Relaxed structures from a DFT study of the reaction Si-O + CH3OH → Si-OCH3 + H-O of one molecule with one Si-O bond in amorphous Zn2SiO4

They can include metastable forms, forms that only their symmetry keeps from distorting, and reference structures, such as a clean host or a free molecule. Many lattices were held, and may come from another functional. Learned potentials proposed many of the starting structures, and made any amorphous part.

A cell of the film with the gas or its products, at a minimum along the reaction's path (1 C, 4 H, 65 O, 16 Si and 32 Zn atoms), relaxed in r2SCAN+rVV10:
118
Lattice="11.0656 0.1353 -0.1049 0.1391 10.9908 -0.0523 -0.1065 -0.0518 11.2857" pbc="T T T"
Zn 9.099 7.878 -0.081
H 5.104 0.194 0.016
O 0.848 1.799 0.014
Zn 4.741 2.139 0.056
O 2.463 6.389 0.203
O 11.032 7.522 0.176
O 7.609 6.699 0.424
Zn 0.886 9.253 0.413
O 10.248 10.37 0.374
H 6.961 10.991 0.383
O 4.529 7.784 0.504
O 0.475 4.678 0.599
O 6.495 2.466 0.745
O 8.785 3.809 0.739
Zn 6.427 8.22 1.008
O 8.167 9.117 1.211
O 3.432 1.599 1.338
Zn 1.939 2.908 1.432
Zn 7.812 5.251 1.694
Si 9.291 10.151 1.707
Zn 3.507 8.246 2.073
O 1.803 9.138 2.094
O 8.534 0.608 2.176
O 3.072 4.404 2.399
Zn 10.854 4.848 2.363
Zn 7.006 1.791 2.497
O 4.803 10.515 2.534
Si 3.879 0.94 2.777
O 6.285 5.061 2.772
O 0.675 3.03 2.868
O 1.045 6.189 2.852
O 5.638 8.253 2.908
O 10.2 9.567 2.933
O 9.257 5.614 2.963
Zn 4.816 3.981 3.14
O 5.041 1.956 3.34
Zn 0.442 7.959 3.31
Si 2.476 5.592 3.372
Zn 1.106 10.514 3.379
O 3.488 6.867 3.487
Si 5.619 9.668 3.712
O 2.654 0.655 3.772
Zn 6.209 6.618 3.839
O 7.02 10.338 4.048
Zn 8.976 0.733 4.088
O 10.882 1.071 4.081
O 7.987 7.562 4.166
O 7.598 2.222 4.274
Si 0.406 2.429 4.367
Si 8.976 6.319 4.391
O 1.197 9.087 4.792
O 10.456 3.684 4.893
O 2.246 5.025 4.875
O 10.423 6.809 5.021
Zn 8.159 9.205 5.121
O 4.766 9.469 5.13
Zn 5.821 2.139 5.238
O 4.859 3.85 5.182
Zn 3.905 7.66 5.241
Zn 8.586 3.461 5.291
O 8.217 5.329 5.439
O 1.575 2.347 5.478
Zn 0.457 5.101 5.566
O 5.402 6.449 5.66
Zn 2.546 0.709 5.787
O 9.025 10.913 5.831
Zn 2.79 3.627 6.261
Si 5.182 4.989 6.313
Si 1.544 8.927 6.343
O 6.315 0.801 6.528
O 2.466 7.592 6.527
Si 7.895 0.828 6.876
Zn 10.151 7.396 6.898
O 8.512 8.418 6.927
O 2.327 10.22 6.925
O 3.709 1.907 6.96
O 8.507 2.346 6.953
Zn 5.362 10.208 6.95
O 6.343 4.387 7.279
O 0.253 8.727 7.347
O 1.21 4.758 7.388
O 3.905 4.949 7.373
Zn 7.943 5.416 7.402
Zn 10.102 10.272 7.609
O 9.847 5.694 7.723
Zn 2.595 6.286 7.951
O 6.262 9.05 8.167
O 8.23 0.114 8.285
Si 7.686 8.324 8.348
Si 3.607 1.406 8.498
Si 0.042 4.82 8.527
Zn 9.452 2.203 8.613
O 4.315 10.876 8.557
O 7.384 6.752 8.672
Zn 5.193 4.095 8.91
O 10.685 0.631 9.042
O 2.072 1.473 9.027
Zn 2.976 9.527 8.959
O 10.6 3.629 9.159
O 3.173 7.624 9.325
O 4.439 2.414 9.496
O 8.713 8.853 9.531
O 0.744 5.851 9.577
H 5.95 9.278 9.58
H 6.258 0.356 10.023
Si 1 0.754 10.021
O 6.953 3.973 9.965
Zn 9.073 10.829 10.112
O 4.656 5.604 10.18
Zn 6.619 5.91 10.23
O 1.737 10.253 10.325
O 8.529 1.836 10.366
O 5.993 9.421 10.602
Si 3.7 6.825 10.674
C 6.124 10.783 10.87
Si 7.602 2.982 11.062
Zn 10.367 3.195 11.123
Si 0.79 6.05 11.206

A cell of the film with the gas or its products, at a minimum along the reaction's path (1 C, 4 H, 65 O, 16 Si and 32 Zn atoms), relaxed in r2SCAN+rVV10:
118
Lattice="11.0656 0.1353 -0.1049 0.1391 10.9908 -0.0523 -0.1065 -0.0518 11.2857" pbc="T T T"
Zn 10.497 3.247 -0.114
Zn 9.129 7.839 -0.111
O 0.857 1.797 0.012
Zn 4.751 1.839 0.02
O 11.082 7.508 0.052
H 7.003 10.628 0.118
O 2.558 6.526 0.26
Zn 0.898 9.26 0.397
O 10.215 10.293 0.367
O 7.708 6.589 0.479
O 4.691 7.937 0.479
O 0.566 4.704 0.59
O 6.492 2.32 0.745
H 4.795 10.405 0.689
O 8.792 3.698 0.801
Zn 6.564 7.936 1.318
O 8.172 9.013 1.254
O 3.407 1.615 1.411
Zn 1.974 2.949 1.421
Si 9.287 10.078 1.72
Zn 7.841 5.119 1.766
Zn 3.507 8.195 2.063
O 1.828 9.13 2.077
O 8.504 0.52 2.189
Zn 10.877 4.88 2.346
O 3.087 4.431 2.42
Zn 6.977 1.697 2.514
O 4.836 10.539 2.535
Si 3.869 0.958 2.828
O 0.67 3.046 2.83
O 6.251 5.141 2.763
O 1.058 6.206 2.856
O 10.222 9.527 2.937
O 9.274 5.607 3.003
O 5.615 8.225 2.999
Zn 4.828 3.989 3.157
O 5.028 1.969 3.398
Si 2.482 5.603 3.397
Zn 0.45 7.952 3.354
Zn 1.139 10.489 3.386
O 3.485 6.882 3.518
O 2.676 0.594 3.824
Si 5.595 9.668 3.752
O 10.895 1.064 4.025
Zn 6.22 6.585 3.986
Zn 8.994 0.721 4.078
O 7.005 10.305 4.1
O 7.988 7.552 4.217
O 7.599 2.214 4.26
Si 0.409 2.426 4.323
Si 8.991 6.315 4.432
O 1.213 9.068 4.815
O 10.446 3.664 4.857
O 2.242 5.045 4.897
O 10.433 6.801 5.066
O 4.696 9.499 5.125
O 4.897 3.91 5.213
Zn 8.118 9.193 5.22
Zn 5.816 2.187 5.273
Zn 8.589 3.444 5.283
Zn 3.88 7.673 5.289
O 1.589 2.359 5.417
O 8.238 5.318 5.486
Zn 0.441 5.069 5.564
Zn 2.541 0.725 5.818
O 5.383 6.481 5.751
O 9.028 10.934 5.824
Zn 2.747 3.653 6.296
Si 5.172 5.009 6.394
Si 1.543 8.937 6.377
O 6.321 0.837 6.529
O 2.453 7.594 6.586
Si 7.899 0.848 6.876
O 3.695 1.979 6.947
O 2.301 10.246 6.938
Zn 5.369 10.223 6.921
O 8.522 2.363 6.969
Zn 10.175 7.388 6.956
O 8.562 8.436 6.994
O 6.337 4.412 7.358
O 1.174 4.661 7.352
O 3.885 4.962 7.438
O 0.253 8.738 7.378
Zn 7.983 5.39 7.452
Zn 10.095 10.284 7.589
O 9.887 5.733 7.856
Zn 2.625 6.322 8.036
O 6.186 8.939 7.999
O 8.226 0.106 8.269
Si 7.602 8.323 8.346
Si 3.607 1.452 8.476
O 4.325 10.931 8.459
Zn 9.462 2.206 8.636
Si 0.097 4.79 8.555
O 7.409 6.735 8.697
O 10.683 0.632 9.037
O 2.069 1.487 9.01
Zn 5.2 4.098 9.003
Zn 3.059 9.592 8.998
O 10.601 3.638 9.218
O 3.249 7.699 9.362
O 4.435 2.414 9.516
O 0.98 5.767 9.557
O 8.523 8.881 9.611
H 6.338 10.862 9.701
Si 1.002 0.763 10.008
O 6.963 3.939 10.042
Zn 9.041 10.804 10.108
O 4.72 5.666 10.236
Zn 6.695 5.886 10.255
O 1.74 10.266 10.318
O 8.523 1.786 10.361
H 6.128 9.276 10.435
C 6.149 10.344 10.639
Si 3.809 6.925 10.697
Si 7.595 2.895 11.1
O 4.849 10.759 11.098
Si 0.91 6.066 11.188

A cell of the film with the gas or its products, at a minimum along the reaction's path (1 C, 4 H, 65 O, 16 Si and 32 Zn atoms), relaxed in r2SCAN+rVV10:
118
Lattice="11.0656 0.1353 -0.1049 0.1391 10.9908 -0.0523 -0.1065 -0.0518 11.2857" pbc="T T T"
Zn 9.161 7.929 -0.114
Si 0.87 6.12 0.024
H 7.625 10.624 0.039
H 5.901 10.537 0.146
O 2.469 6.345 0.262
O 4.527 7.905 0.35
O 7.748 6.633 0.4
O 11.089 7.576 0.439
Zn 0.931 9.393 0.496
O 10.264 10.4 0.491
O 6.484 2.141 0.564
O 0.346 4.713 0.642
O 8.664 3.699 0.903
Zn 6.513 8.093 0.947
O 3.502 1.545 1.157
Zn 1.97 2.807 1.419
O 8.281 8.966 1.373
Zn 7.83 5.251 1.756
Si 9.328 10.095 1.819
Zn 3.567 8.227 2.011
O 1.842 9.093 2.173
O 8.525 0.507 2.308
Zn 7.03 1.751 2.408
O 3.068 4.324 2.376
Zn 10.757 4.766 2.427
O 4.8 10.495 2.402
Si 3.895 0.94 2.621
Zn 0.317 7.825 2.723
O 6.25 5.094 2.765
O 5.652 8.22 2.78
O 0.703 3.025 2.872
O 1.009 6.091 2.861
O 9.261 5.76 3.019
O 10.335 9.526 2.995
Zn 4.832 3.936 3.077
O 5.07 1.931 3.235
Si 2.469 5.528 3.314
O 3.483 6.803 3.371
Zn 1.056 10.468 3.46
O 2.618 0.752 3.564
Si 5.576 9.634 3.588
Zn 6.174 6.632 3.858
O 10.859 1.136 4.123
O 6.91 10.332 4.082
Zn 8.964 0.809 4.19
O 7.645 2.336 4.173
O 7.888 7.625 4.292
Si 0.424 2.477 4.39
Si 8.942 6.424 4.469
O 2.231 5.014 4.834
O 10.508 3.779 4.898
O 4.614 9.395 4.917
Zn 5.906 2.118 5.103
O 10.349 6.942 5.142
Zn 3.763 7.607 5.144
O 4.84 3.771 5.217
Zn 8.62 3.522 5.325
Zn 7.932 9.253 5.326
O 1.566 9.941 5.298
O 1.612 2.341 5.51
O 8.193 5.378 5.481
Zn 2.438 0.599 5.599
Zn 0.465 5.299 5.568
O 5.274 6.423 5.624
O 8.962 10.921 5.88
Zn 2.783 3.649 6.14
Si 5.12 4.968 6.316
O 2.201 7.483 6.269
O 6.298 0.845 6.468
Si 1.732 9.019 6.612
Zn 4.992 10.398 6.592
Si 7.846 0.85 6.918
O 3.752 1.191 6.945
O 8.484 2.364 6.935
Zn 10.064 7.606 6.997
O 8.335 8.563 7.126
O 6.297 4.548 7.344
O 3.787 4.876 7.309
O 1.053 4.98 7.433
Zn 7.787 5.786 7.381
O 0.324 8.857 7.447
O 2.96 9.7 7.424
Zn 2.536 6.32 7.84
Zn 9.951 10.184 7.767
O 9.679 5.928 7.872
O 6.095 9.378 7.936
O 8.122 0.189 8.364
Zn 9.489 2.292 8.549
Si 10.961 5.157 8.482
Si 3.549 1.256 8.563
O 7.121 6.997 8.745
Si 7.497 8.595 8.657
H 5.56 9.695 8.692
O 1.964 1.43 8.878
Zn 5.192 4.114 8.959
O 10.633 0.665 9.062
O 10.53 3.764 9.15
O 4.325 2.485 9.311
O 3.132 7.473 9.313
Zn 3.093 9.428 9.343
O 4.151 0.015 9.458
O 8.965 8.946 9.495
O 0.572 6.007 9.698
H 6.413 0.075 9.951
Si 0.967 0.794 9.995
O 6.948 3.958 10.018
Zn 6.654 5.894 10.244
Zn 9.188 10.961 10.198
O 4.685 5.545 10.275
O 6.607 9.014 10.262
O 8.67 1.944 10.368
O 1.681 10.312 10.393
Si 3.695 6.753 10.677
C 6.625 10.347 10.718
Zn 4.684 1.531 10.992
Si 7.574 2.925 11.083
Zn 10.307 3.238 11.103
O 0.745 1.823 11.249

A cell of the film after the reaction (1 C, 4 H, 65 O, 16 Si and 32 Zn atoms), relaxed in r2SCAN+rVV10:
118
Lattice="11.0656 0.1353 -0.1049 0.1391 10.9908 -0.0523 -0.1065 -0.0518 11.2857" pbc="T T T"
Si 0.744 6.142 -0.02
O 3.777 8.33 0.03
H 6.208 8.489 -0.028
O 2.361 6.136 0.092
O 10.292 10.586 0.32
O 11.13 7.671 0.434
H 6.306 10.199 0.421
Zn 0.979 9.477 0.482
O 6.346 2.095 0.587
O 7.937 6.584 0.58
O 8.643 3.427 0.737
O 0.156 4.804 0.673
O 3.429 1.512 1.214
O 8.499 9.051 1.186
Zn 1.936 2.78 1.5
Zn 7.844 4.95 1.683
Si 9.451 10.236 1.688
Zn 3.575 8.288 1.938
Zn 7.404 7.809 2.028
O 8.551 0.587 2.193
O 1.841 9.168 2.185
Zn 6.977 1.708 2.407
O 3.03 4.294 2.426
O 4.659 10.398 2.418
Zn 10.808 4.794 2.467
O 6.182 4.95 2.603
Zn 0.36 7.886 2.643
Si 3.834 0.88 2.656
O 5.58 8.127 2.725
O 1.008 6.136 2.872
O 10.387 9.627 2.892
O 0.673 3.038 2.952
O 9.166 5.45 3.042
Zn 4.791 3.788 3.07
O 5.045 1.818 3.281
Si 2.448 5.53 3.335
O 3.503 6.781 3.321
Zn 1.074 10.488 3.528
O 2.579 0.783 3.633
Si 5.522 9.559 3.554
Zn 5.88 6.39 3.769
O 6.957 10.162 3.82
O 7.827 7.44 3.976
Zn 8.944 0.786 4.112
O 10.83 1.127 4.157
O 7.591 2.281 4.181
Si 8.838 6.229 4.426
Si 0.359 2.469 4.459
O 2.181 5.032 4.86
O 4.663 9.366 4.939
O 10.416 3.72 5.007
O 10.212 6.848 5.074
Zn 3.763 7.631 5.094
Zn 7.917 9.067 5.132
Zn 5.898 1.99 5.181
O 4.914 3.713 5.261
Zn 8.517 3.442 5.423
O 1.637 9.996 5.356
O 7.998 5.303 5.46
O 1.557 2.356 5.566
Zn 0.373 5.252 5.593
O 5.227 6.376 5.6
O 8.922 10.68 5.618
Zn 2.455 0.659 5.669
Zn 2.784 3.627 6.128
O 2.216 7.511 6.181
O 6.298 0.573 6.415
Si 5.126 4.935 6.354
Si 1.807 9.029 6.633
Si 7.886 0.469 6.78
Zn 4.899 10.348 6.796
O 8.459 2.009 6.885
O 8.135 8.202 6.874
O 3.743 1.316 7.01
Zn 10.033 7.657 6.969
O 3.753 4.848 7.288
Zn 7.654 6.086 7.382
O 0.393 8.808 7.424
O 6.269 4.686 7.468
O 0.967 4.938 7.47
O 3.025 9.697 7.491
O 9.586 5.857 7.668
Zn 2.424 6.253 7.69
O 5.997 9.165 7.928
H 5.568 8.298 8.022
O 8.273 10.553 8.074
Si 10.798 5.158 8.444
Zn 10.398 10.02 8.439
Zn 9.332 2.32 8.502
Si 7.682 8.792 8.492
Si 3.459 1.441 8.617
O 1.842 1.535 8.846
O 7.139 7.22 8.946
O 10.343 3.772 9.146
Zn 5.093 4.314 9.094
O 2.86 7.433 9.107
O 9.327 8.554 9.147
O 10.487 0.806 9.153
O 4.162 2.691 9.395
O 4.054 0.218 9.542
Zn 3.143 9.482 9.484
O 0.252 6.042 9.697
Si 0.877 0.913 10.003
O 8.075 1.824 9.97
O 7.37 9.604 10.096
O 6.744 4.142 10.228
H 5.338 9.656 10.228
O 4.674 5.887 10.3
O 1.558 10.391 10.285
Zn 8.742 11.011 10.297
Zn 6.608 6.151 10.449
Si 3.421 6.877 10.529
C 6.193 9.455 10.857
Zn 4.586 1.504 11.003
Si 7.359 2.869 10.982
Zn 9.082 7.851 10.96
Zn 10.269 3.327 11.091
O 0.711 1.937 11.266
